Within rev-vdW-DF2, Ni-for-Se substitution in a freestanding 2H-phase WSe2 monolayer (remark: a lower bound, as the guest's own compounds aren't counted; not checked against measurements) is found to have a neutral dopant formation energy in W-rich conditions with fcc Ni as the dopant reference of 2.28 eV and a neutral dopant formation energy in Se-rich conditions with fcc Ni as the dopant reference of 3.02 eV.
Within HSE06, a single Cl-for-S substitution in a freestanding 2H-WS2 monolayer strained in plane to ε_xx = ε_yy = +4% (remark: depends on the cell's size; a lower bound, as the guest's own compounds aren't counted; not checked against measurements) is found to have a formation energy of the neutral defect under W-rich conditions, with μ_Cl referenced to Cl2 gas of 0.24 eV and a formation energy of the neutral defect under S-rich conditions, with μ_Cl referenced to Cl2 gas of 1.53 eV.
Within HSE06, F-for-Se substitution in a freestanding 2H-phase MoSe2 monolayer (remark: not checked against measurements) is found to have an E_f(q = 0), F2 gas and solid Se references of -0.51 eV.
Fe adatom on free-standing monolayer 2H-MoS2 was studied in r2SCAN+rVV10 (remark: not checked against measurements), where its neutral defect formation energy referenced to bcc Fe equals 2.81 eV.